{"formula": "bare TiN(100)", "case": "reaction PhSH → SH* + C6H5* (PhSH = benzenethiol), 1.16 nm² cell", "xc": "r2SCAN+rVV10", "Bader partial charge on the reacting S atom in the transition-state structure [e]": -0.30, "Bader partial charge on the reacting C atom in the transition-state structure [e]": -0.23}
{"formula": "gaseous Cu(OAc) in the saturated vapor over solid Cu(OAc)", "case": "chain structure, P21/m, Z = 4 (primitive cell)", "xc": "rev-vdW-DF2", "remark": "this method missed its lab check on differences between like compounds; melting and decomposition are ignored; this method overstates metal-organics' vapor pressures, on average over tenfold; a free molecule has an imaginary mode; this functional's sublimation energies depend on the pseudopotentials", "molar fraction at a saturation vapour pressure of 1 Torr": 1.8e-15}
{"formula": "amorphous In-Ga-Zn-O (In:Ga:Zn = 2:1:1)", "case": "O atom (bonded to 2 In, 1 Ga and 1 Zn; 3.34 Å from the defect) at an O vacancy holding one H (charge +1; as H on metal; the missing O was bonded to 2 Ga and 1 Zn; nearest metals Ga at 1.9 Å, Zn at 1.9 Å, Ga at 2.4 Å, Ga at 2.4 Å and Ga at 3.4 Å)", "xc": "HSE06 on r2SCAN geometries", "remark": "such values missed their lab check; a learned potential made the glass", "C_Q(¹⁷O) [MHz]": 2.64}
{"formula": "reaction C2F5COF⁺(g) → C2F5⁺(g) + FCO(g)", "case": "parent molecule: pentafluoropropionyl fluoride", "xc": "ωB97M-V//ωB97X-D3(BJ)", "remark": "not checked against measurements", "dissociation energy at 0 K [eV]": 0.86}